Relaxed structures from a DFT study of Hf on In's site next to interstitial F in InGaZnO4 (P2/m)

They can include metastable forms and reference structures, such as a clean host or a free molecule. Learned potentials proposed many of the starting structures, and made any amorphous part.

A periodic cell (FGa24HfIn23O96Zn24), relaxed in HSE06:
169
Lattice="-6.6269 -7.6318 8.5523 -6.6422 7.5823 -8.6074 -3.3892 -9.5682 -8.6349" pbc="T T T"
O -9.942 -1.947 -14.924
O -13.334 -5.777 -12.84
O -6.706 -5.766 -12.799
O -8.345 -2.925 -12.795
O -9.987 -0.056 -12.808
O -9.988 -5.737 -12.663
O -11.644 -2.936 -12.711
O -8.32 2.795 -12.636
In -11.674 -4.832 -11.666
In -8.356 -4.806 -11.663
In -9.988 -1.979 -11.742
In -6.695 -1.955 -11.66
In -8.342 0.894 -11.61
O -11.727 -6.743 -10.688
O -6.714 -3.872 -10.665
O -8.387 -1.041 -10.647
O -8.341 -6.714 -10.544
O -10.018 -3.834 -10.532
Ga -14.997 -6.768 -8.667
Zn -11.695 -6.75 -8.708
Zn -5.04 -6.722 -8.654
Zn -6.688 -3.873 -8.679
Zn -8.319 -1 -8.653
Ga -6.717 -9.587 -8.614
Ga -8.375 -6.725 -8.596
Ga -10.034 -3.88 -8.588
Ga -5.017 -1.005 -8.595
Ga -6.677 1.859 -8.561
Ga -8.313 4.716 -8.588
O -13.401 -7.783 -8.514
O -6.763 -7.705 -8.389
O -8.41 -4.843 -8.421
O -6.688 3.756 -8.444
O -9.975 -7.655 -8.333
O -11.634 -4.809 -8.322
O -4.974 -4.782 -8.283
O -10.112 -1.961 -8.318
O -6.605 -1.942 -8.311
O -8.278 0.934 -8.327
O -13.373 -9.624 -6.452
O -6.735 -9.616 -6.463
O -15.017 -6.789 -6.532
O -8.405 -6.745 -6.464
O -10.045 -3.918 -6.48
O -6.704 1.862 -6.47
O -8.322 4.708 -6.465
O -9.968 -9.556 -6.385
O -11.617 -6.711 -6.366
O -13.275 -3.878 -6.368
O -3.395 -3.872 -6.424
O -8.194 -0.964 -6.388
O -5.034 -1.013 -6.432
O -9.88 1.952 -6.38
O -4.946 -6.683 -6.347
O -6.616 -3.833 -6.335
O -4.923 4.775 -6.305
Ga -14.957 -10.548 -6.21
Ga -8.351 -10.525 -6.184
Ga -10 -7.676 -6.16
Zn -11.69 -10.535 -6.096
Zn -5.009 -10.512 -6.095
Zn -13.325 -7.715 -6.083
Zn -6.687 -7.667 -6.097
Ga -3.338 -7.663 -6.147
Ga -11.647 -4.828 -6.135
Ga -4.996 -4.794 -6.142
Zn -9.939 -1.959 -6.097
Ga -6.621 -1.949 -6.146
Ga -8.303 0.92 -6.066
Zn -8.339 -4.812 -6.027
Zn -3.354 -1.94 -6.015
Zn -5.008 0.931 -6.035
Zn -6.626 3.784 -6.014
O -11.785 -1.098 -5.913
F -9.987 -0.067 -4.839
O -8.362 -10.529 -4.237
O -9.992 -7.686 -4.216
O -11.662 -4.849 -4.199
O -5.01 -4.791 -4.198
O -6.652 -1.949 -4.202
O -8.104 1.036 -4.153
O -10.026 -13.348 -4.105
O -11.644 -10.515 -4.108
O -13.314 -7.672 -4.093
O -6.654 -7.653 -4.111
O -8.28 -4.847 -4.05
O -9.898 -2.201 -4.075
O -4.949 0.944 -4.052
O -3.32 -1.915 -4.035
Hf -11.573 -0.98 -3.612
In -6.691 -9.583 -3.161
In -9.95 1.873 -3.151
In -11.679 -12.425 -3.115
In -8.355 -12.432 -3.106
In -9.999 -9.583 -3.093
In -11.656 -6.743 -3.104
In -8.314 -6.741 -3.065
In -5.007 -6.687 -3.13
In -13.3 -3.881 -3.05
In -6.662 -3.854 -3.057
In -8.301 -0.993 -3.146
In -4.996 -0.975 -3.058
In -3.327 1.895 -3.059
In -9.97 -3.934 -2.988
In -3.346 -3.835 -3.041
In -1.682 -0.968 -3.003
In -6.596 1.908 -2.989
O -11.661 -2.764 -2.214
O -11.73 -14.348 -2.091
O -6.714 -11.455 -2.089
O -8.326 -8.657 -2.085
O -10.007 -5.829 -2.061
O -5.023 -2.899 -2.066
O -10.055 -0.099 -2.14
O -6.667 -0.063 -2.057
O -8.336 -14.31 -1.991
O -10.003 -11.481 -1.982
O -11.644 -8.632 -1.985
O -5.013 -8.608 -2.037
O -13.283 -5.777 -1.966
O -3.401 -5.762 -2.04
O -8.282 -2.897 -1.955
O -6.628 -5.785 -1.93
O -1.695 -2.878 -1.916
O -3.321 -0.003 -1.915
Ga -5.015 -8.608 -0.187
Zn -11.628 -2.866 -0.223
Zn -13.231 -0.075 -0.236
Ga -9.995 -0.065 -0.17
Zn -6.684 -11.469 -0.101
Zn -8.318 -8.621 -0.094
Zn -9.983 -5.767 -0.063
Zn -5.002 -2.877 -0.084
Zn -6.655 -0.03 -0.08
Ga -10.003 -11.491 -0.043
Ga -6.673 -5.767 0.015
Zn -3.332 -5.722 -0.046
Ga -8.326 -2.897 -0.024
O -8.4 -1.003 0.125
O -9.955 -15.299 0.199
O -8.397 -12.462 0.156
O -10.032 -9.613 0.152
O -11.693 -6.763 0.174
O -6.709 -3.879 0.185
O -9.945 -3.809 0.222
O -1.691 -0.969 0.182
O -5.053 -6.802 0.286
O -8.273 -6.693 0.281
O -3.287 -3.768 0.299
O -11.554 -0.962 0.282
O -4.933 -0.939 0.317
O -6.548 -9.498 0.361
O -6.709 -5.758 2.122
O -8.353 -2.902 2.109
O -8.284 -8.575 2.234
O -9.902 -5.699 2.228
O -4.925 -2.836 2.269
Ga -6.714 -9.591 2.438
Ga -9.951 -3.819 2.446
Zn -8.337 -12.45 2.539
Ga -8.297 -6.688 2.466
Zn -4.966 -6.65 2.51
Ga -3.294 -3.773 2.454
Zn -6.646 -3.827 2.55
O -6.727 -9.598 4.417
O -8.323 -6.698 4.401
O -5.144 -6.498 4.531
In -6.686 -5.688 5.603
O -6.526 -7.737 6.389

A periodic cell (FGa24HfIn23O96Zn24, charge +1, net moment 1 μB), relaxed in HSE06:
169
Lattice="-6.6269 -7.6318 8.5523 -6.6422 7.5823 -8.6074 -3.3892 -9.5682 -8.6349" pbc="T T T"
O -9.95 -1.946 -14.951
O -13.349 -5.797 -12.821
O -6.718 -5.84 -12.811
O -8.371 -2.934 -12.802
O -9.99 -0.08 -12.8
O -10.016 -5.775 -12.698
O -11.665 -2.902 -12.696
O -8.298 2.817 -12.657
In -11.688 -4.83 -11.703
In -8.373 -4.836 -11.698
In -10.015 -1.978 -11.675
In -6.719 -1.986 -11.668
In -8.349 0.892 -11.638
O -11.716 -6.743 -10.706
O -6.737 -3.909 -10.672
O -8.392 -6.727 -10.563
O -10.025 -3.874 -10.584
O -8.382 -1.043 -10.645
Ga -13.353 -9.612 -8.65
Zn -11.711 -6.708 -8.728
Zn -6.712 -3.885 -8.69
Zn -8.341 -1.02 -8.666
Zn -9.964 1.85 -8.671
Ga -6.715 -9.572 -8.604
Ga -8.379 -6.728 -8.617
Zn -5.063 -6.717 -8.641
Ga -10.009 -3.883 -8.649
Ga -11.66 -1.031 -8.62
Ga -5.049 -1.022 -8.565
Ga -6.683 1.856 -8.565
Ga -8.322 4.71 -8.562
O -13.405 -7.737 -8.453
O -6.765 -7.707 -8.471
O -10.004 -7.67 -8.367
O -8.422 -4.845 -8.446
O -10.06 -2.016 -8.388
O -6.707 3.739 -8.369
O -11.615 -4.761 -8.325
O -5 -4.778 -8.251
O -6.642 -1.959 -8.254
O -8.274 0.921 -8.276
O -8.415 -6.765 -6.569
O -13.363 -9.62 -6.481
O -9.941 -9.588 -6.454
O -15.032 -6.766 -6.491
O -11.687 -1.042 -6.452
O -6.752 -9.552 -6.404
O -11.629 -6.66 -6.445
O -10.008 -3.924 -6.384
O -3.396 -3.861 -6.44
O -5.05 -1.025 -6.439
O -6.692 1.836 -6.427
O -8.347 4.704 -6.426
Ga -10.05 -7.7 -6.336
O -5 -6.689 -6.29
O -13.248 -3.822 -6.347
O -6.646 -3.847 -6.265
O -8.268 -0.965 -6.331
O -9.912 1.892 -6.32
O -4.905 4.757 -6.304
Ga -14.959 -10.553 -6.191
Ga -8.335 -10.525 -6.165
Ga -11.635 -4.8 -6.164
Zn -11.663 -10.548 -6.085
Zn -5.038 -10.501 -6.075
Zn -13.321 -7.682 -6.078
Ga -3.361 -7.646 -6.138
Ga -5.005 -4.79 -6.135
Zn -9.975 -1.973 -6.079
Ga -6.664 -1.953 -6.147
Ga -8.299 0.913 -6.125
Zn -3.343 -1.931 -6.037
Zn -4.991 0.911 -6.038
Zn -6.635 3.782 -6.044
Zn -6.746 -7.63 -5.938
Zn -8.34 -4.878 -5.947
O -10.836 -8.172 -4.446
F -9.149 -7.148 -4.288
O -8.388 -10.513 -4.21
O -11.647 -4.855 -4.206
O -4.951 -4.766 -4.197
O -6.643 -1.899 -4.202
O -8.308 0.913 -4.185
O -9.999 -13.423 -4.119
O -11.696 -10.621 -4.103
O -13.382 -7.685 -4.095
O -9.943 -1.943 -4.084
O -3.274 -1.887 -4.064
O -11.625 0.925 -4.09
O -4.94 0.96 -4.064
O -6.67 -7.552 -3.928
O -8.221 -4.844 -3.928
In -11.694 -12.496 -3.12
In -8.36 -12.442 -3.114
In -6.695 -9.564 -3.112
In -11.735 -6.739 -3.058
In -4.925 -6.68 -3.103
In -13.29 -3.867 -3.109
In -9.975 -3.86 -3.118
In -6.591 -3.766 -3.117
In -3.311 -3.812 -3.06
In -11.62 -1.002 -3.096
In -8.308 -0.986 -3.06
In -4.969 -0.952 -3.078
In -9.96 1.864 -3.078
In -6.65 1.879 -3.064
In -10.062 -9.668 -3.048
In -1.66 -0.978 -2.962
In -3.343 1.891 -2.953
Hf -8.167 -6.612 -2.602
O -11.692 -14.364 -2.083
O -6.73 -11.464 -2.105
O -8.429 -8.627 -2.129
O -10.038 -5.829 -2.122
O -11.643 -2.932 -2.106
O -4.975 -2.856 -2.071
O -6.651 -0.041 -2.073
O -8.347 -14.329 -1.97
O -10.021 -11.534 -1.965
O -13.315 -5.764 -1.957
O -3.339 -5.732 -2.047
O -8.297 -2.903 -1.957
O -9.966 -0.038 -1.966
O -11.691 -8.658 -1.941
O -5.022 -8.595 -1.945
O -6.473 -5.635 -1.941
O -1.658 -2.876 -1.903
O -3.321 -0.026 -1.915
O -8.205 -6.642 -0.334
Zn -6.685 -11.458 -0.12
Zn -8.342 -8.636 -0.067
Zn -10.003 -5.763 -0.063
Zn -11.62 -2.906 -0.116
Zn -4.965 -2.87 -0.088
Zn -13.261 -0.051 -0.063
Zn -6.625 -0.062 -0.093
Ga -8.363 -14.338 -0.018
Ga -10.014 -11.506 -0.015
Ga -6.607 -5.718 0.042
Ga -8.316 -2.899 -0.019
O -8.39 -12.455 0.17
O -10.046 -9.615 0.153
O -11.697 -6.761 0.167
O -5.031 -6.728 0.23
O -6.683 -3.847 0.222
O -8.362 -1.025 0.17
O -1.725 -0.985 0.239
O -9.973 -15.253 0.271
O -6.631 -9.521 0.284
O -9.914 -3.837 0.272
O -3.278 -3.8 0.328
O -11.552 -0.98 0.298
O -4.897 -0.951 0.323
O -6.782 -5.819 2.064
O -8.342 -2.922 2.139
O -8.258 -8.493 2.159
O -9.837 -5.766 2.152
O -4.913 -2.84 2.296
Ga -6.645 -9.528 2.446
Ga -9.929 -3.85 2.441
Zn -8.316 -12.415 2.519
Zn -4.986 -6.689 2.535
Zn -6.636 -3.828 2.533
Ga -3.301 -3.809 2.481
Ga -8.301 -6.696 2.662
O -6.673 -9.522 4.385
O -8.293 -6.692 4.496
In -6.61 -5.727 5.605
O -6.631 -7.66 6.555

A periodic cell (FGa24HfIn23O96Zn24, charge +2), relaxed in HSE06:
169
Lattice="-6.6269 -7.6318 8.5523 -6.6422 7.5823 -8.6074 -3.3892 -9.5682 -8.6349" pbc="T T T"
O -9.953 -1.951 -14.964
O -13.355 -5.794 -12.835
O -6.705 -5.831 -12.831
O -8.365 -2.922 -12.813
O -9.989 -0.086 -12.806
O -10.014 -5.771 -12.727
O -11.671 -2.888 -12.706
O -8.301 2.813 -12.661
In -11.69 -4.827 -11.738
In -8.37 -4.83 -11.735
In -10.017 -1.979 -11.678
In -6.719 -1.986 -11.669
In -8.35 0.888 -11.662
O -11.714 -6.745 -10.754
O -6.728 -3.913 -10.694
O -8.379 -1.036 -10.657
O -8.378 -6.717 -10.607
O -10.027 -3.883 -10.601
O -6.739 1.895 -10.479
Zn -11.736 -6.698 -8.804
Ga -8.345 -6.706 -8.688
Zn -5.052 -6.719 -8.664
Ga -10.016 -3.893 -8.671
Zn -6.704 -3.886 -8.713
Zn -8.348 -1.023 -8.673
Ga -6.729 -9.568 -8.616
Ga -14.995 -6.764 -8.632
Ga -11.661 -1.035 -8.622
O -13.388 -7.738 -8.456
O -9.989 -7.662 -8.482
O -6.762 -7.7 -8.473
O -8.418 -4.843 -8.457
Ga -5.052 -1.029 -8.543
Ga -6.701 1.865 -8.534
O -10.066 -2.03 -8.406
O -6.712 3.752 -8.355
O -11.606 -4.793 -8.318
O -6.649 -1.969 -8.256
O -8.289 0.915 -8.266
O -5.009 -4.789 -8.237
Ga -10.043 -7.694 -6.571
O -8.423 -6.766 -6.576
O -13.357 -9.622 -6.481
O -15.017 -6.784 -6.476
O -11.684 -1.049 -6.458
O -5.047 -1.03 -6.457
O -9.965 -9.537 -6.414
O -6.769 -9.544 -6.394
O -11.598 -6.704 -6.408
O -10.01 -3.939 -6.374
O -3.397 -3.867 -6.443
O -6.692 1.831 -6.44
O -8.359 4.713 -6.433
O -4.999 -6.698 -6.275
O -6.652 -3.856 -6.255
O -13.229 -3.842 -6.336
O -8.276 -0.975 -6.341
O -9.921 1.901 -6.322
O -4.903 4.762 -6.314
Ga -14.959 -10.551 -6.206
Ga -6.672 -1.96 -6.161
Zn -11.666 -10.539 -6.07
Ga -8.354 -10.502 -6.139
Zn -5.049 -10.495 -6.086
Zn -13.312 -7.695 -6.068
Ga -3.356 -7.653 -6.148
Ga -11.625 -4.827 -6.139
Ga -5.012 -4.799 -6.138
Zn -9.979 -1.985 -6.086
Ga -8.312 0.909 -6.146
Zn -6.64 3.791 -6.07
Zn -6.738 -7.628 -5.959
Zn -8.337 -4.873 -5.971
Zn -3.34 -1.938 -6.027
Zn -4.99 0.911 -6.049
F -9.249 -7.259 -4.32
O -8.405 -10.501 -4.181
O -10.491 -7.967 -4.245
O -11.647 -4.879 -4.179
O -4.961 -4.774 -4.199
O -6.647 -1.914 -4.219
O -8.311 0.906 -4.21
O -9.996 -13.421 -4.123
O -11.643 -10.555 -4.081
O -13.301 -7.677 -4.075
O -9.948 -1.96 -4.09
O -3.273 -1.896 -4.065
O -11.63 0.914 -4.094
O -4.934 0.955 -4.084
O -6.741 -7.526 -3.922
O -8.24 -4.934 -3.924
In -11.69 -12.493 -3.146
In -8.35 -12.455 -3.118
In -6.698 -9.564 -3.113
In -4.932 -6.685 -3.122
In -13.3 -3.855 -3.116
In -9.978 -3.87 -3.124
In -6.599 -3.777 -3.14
In -3.317 -3.818 -3.05
In -11.622 -1.008 -3.093
In -8.314 -0.993 -3.091
In -4.969 -0.959 -3.099
In -9.962 1.857 -3.11
In -6.649 1.879 -3.11
In -1.664 -0.978 -2.958
In -3.334 1.889 -2.983
In -10.05 -9.72 -2.909
In -11.778 -6.705 -2.918
Hf -8.127 -6.596 -2.512
O -11.694 -14.364 -2.098
O -6.724 -11.469 -2.107
O -8.422 -8.606 -2.107
O -10.012 -5.845 -2.108
O -3.345 -5.742 -2.058
O -11.644 -2.942 -2.106
O -4.988 -2.855 -2.079
O -6.656 -0.042 -2.121
O -8.337 -14.34 -1.974
O -5.037 -8.585 -1.958
O -8.293 -2.923 -1.978
O -9.959 -0.042 -1.98
O -10.018 -11.592 -1.932
O -11.7 -8.665 -1.926
O -6.451 -5.623 -1.912
O -1.665 -2.873 -1.901
O -3.335 -0.023 -1.922
O -8.183 -6.634 -0.312
Zn -6.63 -0.089 -0.168
Zn -6.673 -11.473 -0.121
Zn -3.327 -5.729 -0.077
Zn -11.621 -2.902 -0.118
Zn -4.97 -2.852 -0.095
Zn -13.265 -0.051 -0.064
Ga -10.009 -11.529 0.018
Zn -8.333 -8.644 -0.032
Zn -9.997 -5.761 -0.035
Ga -8.31 -2.896 -0.032
Ga -1.689 -2.864 0.047
Ga -9.958 -0.045 -0.033
O -10.044 -9.63 0.119
O -11.703 -6.758 0.135
Ga -6.584 -5.705 0.078
O -8.376 -12.469 0.19
O -5.025 -6.735 0.238
O -6.68 -3.836 0.234
O -8.351 -1.022 0.153
O -1.74 -0.974 0.237
O -9.967 -15.247 0.274
O -6.625 -9.538 0.286
O -9.906 -3.83 0.271
O -3.291 -3.794 0.323
O -11.546 -0.973 0.29
O -4.922 -0.928 0.33
O -8.256 -8.501 2.15
O -9.832 -5.768 2.14
O -6.777 -5.813 2.073
O -8.34 -2.901 2.144
O -4.921 -2.812 2.299
Ga -6.635 -9.544 2.447
Ga -9.924 -3.84 2.424
Zn -8.307 -12.427 2.514
Zn -4.979 -6.698 2.534
Zn -6.635 -3.813 2.532
Ga -3.314 -3.798 2.468
Ga -8.296 -6.701 2.657
O -6.676 -9.523 4.384
O -8.291 -6.7 4.489
In -6.608 -5.73 5.602
O -6.634 -7.662 6.556

A periodic cell (FGa24HfIn23O96Zn24), relaxed in HSE06:
169
Lattice="-6.6269 -7.6318 8.5523 -6.6422 7.5823 -8.6074 -3.3892 -9.5682 -8.6349" pbc="T T T"
O -9.947 -1.944 -14.952
O -6.723 -5.853 -12.803
O -13.346 -5.797 -12.817
O -8.374 -2.942 -12.809
O -9.997 -0.077 -12.802
O -10.015 -5.778 -12.686
O -11.66 -2.906 -12.693
O -8.296 2.823 -12.657
In -11.686 -4.83 -11.689
In -8.369 -4.838 -11.684
In -10.008 -1.976 -11.678
In -6.702 -1.98 -11.706
In -8.35 0.899 -11.605
O -11.718 -6.737 -10.689
O -6.751 -3.904 -10.659
O -10.021 -3.871 -10.579
O -8.382 -1.058 -10.641
O -8.391 -6.731 -10.547
Zn -11.7 -6.711 -8.689
Zn -6.72 -3.887 -8.685
Zn -8.33 -1.022 -8.671
Zn -9.954 1.845 -8.662
Ga -13.355 -9.613 -8.642
Ga -6.701 -9.574 -8.606
Ga -8.412 -6.751 -8.58
Zn -5.069 -6.718 -8.626
Ga -10.001 -3.878 -8.644
Ga -11.657 -1.03 -8.622
Ga -5.047 -1.023 -8.608
Ga -6.664 1.845 -8.608
Ga -8.31 4.702 -8.569
O -13.412 -7.74 -8.47
O -6.771 -7.711 -8.463
O -10.022 -7.682 -8.355
O -8.425 -4.856 -8.434
O -10.055 -2.008 -8.384
O -6.699 3.725 -8.385
O -4.99 -4.77 -8.271
O -11.618 -4.736 -8.341
O -6.632 -1.956 -8.253
O -8.256 0.922 -8.299
O -8.443 -6.788 -6.559
O -13.37 -9.624 -6.497
O -9.915 -9.634 -6.491
O -15.031 -6.763 -6.509
O -11.653 -6.623 -6.479
O -11.687 -1.042 -6.452
O -6.733 -9.558 -6.415
O -10.001 -3.915 -6.398
O -3.393 -3.861 -6.44
O -13.26 -3.809 -6.363
O -5.049 -1.025 -6.425
O -6.689 1.836 -6.423
O -8.335 4.699 -6.427
O -5 -6.683 -6.304
O -6.643 -3.85 -6.277
O -8.26 -0.96 -6.333
O -9.898 1.884 -6.325
O -4.904 4.75 -6.306
Ga -14.959 -10.558 -6.193
Ga -8.314 -10.543 -6.193
Ga -10.091 -7.729 -6.157
Ga -11.64 -4.779 -6.191
Zn -11.656 -10.52 -6.065
Zn -5.027 -10.506 -6.07
Zn -13.298 -7.688 -6.062
Ga -3.356 -7.642 -6.135
Ga -4.999 -4.784 -6.141
Zn -9.968 -1.969 -6.077
Ga -6.655 -1.953 -6.148
Zn -3.344 -1.93 -6.051
Ga -8.283 0.913 -6.111
Zn -4.989 0.908 -6.041
Zn -6.627 3.771 -6.033
Zn -6.758 -7.631 -5.941
Zn -8.344 -4.897 -5.943
O -10.988 -8.268 -4.569
F -9.084 -7.068 -4.28
O -8.369 -10.517 -4.239
O -11.636 -4.839 -4.235
O -4.945 -4.762 -4.201
O -13.308 -1.944 -4.224
O -6.64 -1.894 -4.199
O -8.305 0.916 -4.171
O -9.996 -13.431 -4.118
O -11.737 -10.717 -4.113
O -13.474 -7.676 -4.106
O -9.934 -1.94 -4.084
O -3.27 -1.882 -4.07
O -11.616 0.926 -4.093
O -4.943 0.962 -4.059
O -6.642 -7.559 -3.935
O -8.203 -4.8 -3.93
In -10.092 -9.611 -3.208
In -11.689 -6.797 -3.218
In -11.693 -12.508 -3.081
In -8.369 -12.425 -3.115
In -6.697 -9.559 -3.116
In -4.92 -6.677 -3.105
In -13.273 -3.887 -3.111
In -9.969 -3.864 -3.116
In -6.582 -3.757 -3.109
In -3.304 -3.808 -3.072
In -11.614 -1.004 -3.101
In -4.965 -0.948 -3.078
In -9.959 1.87 -3.06
In -8.304 -0.986 -3.041
In -1.652 -0.982 -2.97
In -6.648 1.88 -3.034
In -3.346 1.89 -2.948
Hf -8.167 -6.608 -2.608
O -8.44 -8.625 -2.156
O -11.689 -14.377 -2.072
O -6.732 -11.457 -2.11
O -10.043 -5.833 -2.14
O -11.638 -2.932 -2.112
O -4.962 -2.856 -2.074
O -6.643 -0.047 -2.058
O -8.352 -14.322 -1.971
O -10.015 -11.485 -1.997
O -11.696 -8.663 -1.971
O -13.264 -5.785 -1.991
O -3.34 -5.724 -2.041
O -9.971 -0.039 -1.965
O -5.015 -8.594 -1.942
O -6.464 -5.633 -1.94
O -8.294 -2.9 -1.946
O -1.648 -2.88 -1.909
O -3.307 -0.027 -1.917
O -8.207 -6.642 -0.328
Ga -10.013 -11.49 -0.056
Zn -6.693 -11.448 -0.124
Zn -8.349 -8.639 -0.103
Zn -10.011 -5.765 -0.092
Zn -11.616 -2.913 -0.12
Zn -4.956 -2.883 -0.092
Zn -13.256 -0.052 -0.068
Zn -6.62 -0.054 -0.057
Ga -8.365 -14.336 -0.013
Ga -6.607 -5.719 0.041
Ga -8.318 -2.896 -0.005
O -8.398 -12.447 0.151
O -10.048 -9.606 0.167
O -11.69 -6.771 0.181
O -5.027 -6.726 0.235
O -6.678 -3.849 0.219
O -8.367 -1.024 0.158
O -1.711 -0.994 0.231
O -9.976 -15.258 0.266
O -6.635 -9.507 0.274
O -9.916 -3.845 0.264
O -3.265 -3.805 0.326
O -11.558 -0.989 0.292
O -4.871 -0.968 0.307
O -6.779 -5.817 2.065
O -8.345 -2.922 2.122
O -8.257 -8.49 2.161
O -9.837 -5.764 2.155
O -4.902 -2.861 2.287
Ga -6.651 -9.52 2.443
Zn -8.319 -12.418 2.519
Zn -4.982 -6.688 2.534
Ga -9.925 -3.852 2.451
Zn -6.641 -3.822 2.538
Ga -3.288 -3.816 2.487
Ga -8.302 -6.693 2.657
O -8.289 -6.691 4.494
In -6.605 -5.729 5.601
O -6.625 -7.662 6.548

A periodic cell (FGa24HfIn23O96Zn24, charge +1, net moment 1 μB), relaxed in HSE06:
169
Lattice="-6.6269 -7.6318 8.5523 -6.6422 7.5823 -8.6074 -3.3892 -9.5682 -8.6349" pbc="T T T"
O -9.936 -1.957 -14.925
O -13.324 -5.766 -12.841
O -8.334 -2.958 -12.817
O -9.989 -0.058 -12.826
O -6.705 -5.762 -12.712
O -9.958 -5.71 -12.671
O -11.641 -2.938 -12.728
O -8.338 2.787 -12.661
In -9.987 -1.975 -11.775
In -11.67 -4.821 -11.674
In -6.694 -1.97 -11.674
In -8.364 -4.792 -11.587
In -8.346 0.885 -11.638
O -11.7 -6.723 -10.682
O -8.392 -1.05 -10.664
O -6.708 -3.858 -10.639
O -8.341 -6.708 -10.521
O -10.024 -3.813 -10.534
Ga -14.992 -6.758 -8.666
Zn -11.683 -6.725 -8.694
Zn -6.7 -3.864 -8.651
Zn -8.322 -0.993 -8.678
Ga -6.713 -9.59 -8.601
Ga -8.376 -6.71 -8.57
Zn -5.032 -6.72 -8.641
Ga -10.043 -3.869 -8.591
Ga -5.022 -1.01 -8.608
Ga -6.675 1.855 -8.587
Ga -8.313 4.705 -8.602
O -13.39 -7.761 -8.514
O -6.677 3.754 -8.467
O -6.764 -7.702 -8.39
O -8.426 -4.826 -8.426
O -9.971 -7.647 -8.303
O -11.627 -4.791 -8.313
O -4.979 -4.771 -8.285
O -10.129 -1.946 -8.328
O -6.615 -1.932 -8.296
O -8.278 0.94 -8.312
O -13.366 -9.627 -6.494
O -6.732 -9.618 -6.475
O -15.01 -6.784 -6.536
O -6.69 1.872 -6.475
O -8.316 4.688 -6.476
O -9.965 -9.572 -6.399
O -11.608 -6.69 -6.358
O -8.4 -6.718 -6.45
O -4.943 -6.678 -6.359
O -10.047 -3.874 -6.447
O -3.396 -3.864 -6.437
O -8.233 -0.965 -6.403
O -5.043 -1.008 -6.423
O -4.866 4.739 -6.393
O -13.254 -3.854 -6.339
O -6.632 -3.827 -6.313
O -9.884 1.904 -6.334
Ga -14.949 -10.55 -6.218
Ga -8.346 -10.538 -6.193
Ga -9.997 -7.678 -6.174
Ga -3.332 -7.662 -6.165
Ga -5 -4.788 -6.157
Zn -10.005 -1.925 -6.189
Ga -6.64 -1.934 -6.157
Zn -11.686 -10.55 -6.111
Zn -5.008 -10.524 -6.11
Zn -13.314 -7.704 -6.102
Zn -6.683 -7.663 -6.112
Ga -11.636 -4.811 -6.067
Ga -8.278 0.925 -6.095
Zn -8.363 -4.792 -5.966
Zn -3.356 -1.931 -6.028
Zn -5.003 0.931 -6.041
Zn -6.62 3.784 -6.01
O -11.779 -1.04 -5.894
F -9.855 -0.409 -4.622
O -8.358 -10.537 -4.249
O -9.988 -7.717 -4.238
O -11.689 -4.898 -4.151
O -5.012 -4.785 -4.214
O -6.697 -1.899 -4.212
O -8.126 1.081 -4.171
O -10.036 -13.331 -4.124
O -11.645 -10.548 -4.126
O -13.326 -7.702 -4.114
O -6.648 -7.657 -4.129
O -4.924 0.971 -4.058
O -8.323 -4.824 -3.986
O -3.331 -1.908 -4.047
O -10.327 -2.457 -3.915
Hf -11.654 -0.945 -3.554
In -6.687 -9.59 -3.176
In -8.347 -12.425 -3.116
In -9.997 -9.592 -3.108
In -11.667 -6.779 -3.129
In -8.306 -6.77 -3.096
In -5.01 -6.683 -3.146
In -13.312 -3.906 -3.108
In -6.648 -3.836 -3.102
In -3.346 -3.835 -3.057
In -4.997 -0.962 -3.075
In -8.27 -0.908 -3.073
In -9.929 1.898 -3.117
In -11.657 -12.417 -3.05
In -1.703 -0.966 -3.013
In -6.582 1.938 -3.015
In -3.316 1.886 -2.993
In -9.908 -4.015 -2.663
O -11.705 -2.724 -2.198
O -11.697 -14.355 -2.079
O -6.708 -11.453 -2.09
O -8.316 -8.677 -2.095
O -5.014 -8.604 -2.06
O -3.4 -5.765 -2.059
O -5.019 -2.888 -2.085
O -10.043 -0.093 -2.095
O -8.342 -14.304 -1.997
O -9.988 -11.477 -1.974
O -11.655 -8.661 -1.997
O -10.004 -5.983 -2.039
O -13.298 -5.792 -1.977
O -8.208 -2.791 -2.015
O -6.628 -0.005 -2.048
O -6.632 -5.776 -1.945
O -1.688 -2.885 -1.931
O -3.318 -0.009 -1.909
Ga -5.029 -8.594 -0.219
O -9.913 -3.835 -0.244
Zn -6.671 -11.461 -0.102
Zn -8.315 -8.623 -0.11
Zn -3.333 -5.736 -0.076
Zn -11.619 -2.877 -0.103
Ga -8.314 -2.88 -0.055
Zn -4.99 -2.884 -0.102
Ga -9.986 -0.052 -0.126
Zn -6.634 -0.018 -0.065
Ga -9.997 -11.482 -0.028
Zn -9.981 -5.809 -0.031
Ga -6.672 -5.757 -0.012
O -8.381 -0.998 0.125
O -9.945 -15.299 0.213
O -8.386 -12.451 0.164
O -10.033 -9.601 0.155
O -11.703 -6.773 0.18
O -6.713 -3.867 0.168
O -1.687 -0.98 0.176
O -5.056 -6.79 0.27
O -8.255 -6.699 0.3
O -3.282 -3.795 0.306
O -11.563 -0.961 0.275
O -4.925 -0.952 0.312
O -6.543 -9.487 0.369
O -8.429 -2.942 2.037
O -6.706 -5.736 2.123
O -8.284 -8.562 2.238
O -9.9 -5.648 2.179
O -4.922 -2.852 2.26
Ga -6.705 -9.566 2.436
Ga -8.289 -6.678 2.449
Zn -8.327 -12.439 2.513
Zn -4.98 -6.629 2.486
Zn -6.659 -3.808 2.525
Ga -3.29 -3.799 2.455
Ga -9.946 -3.831 2.625
O -6.759 -9.581 4.415
O -8.321 -6.673 4.388
O -5.049 -6.49 4.507
In -6.662 -5.67 5.546
O -6.544 -7.7 6.38
Zn -6.598 -7.647 8.375
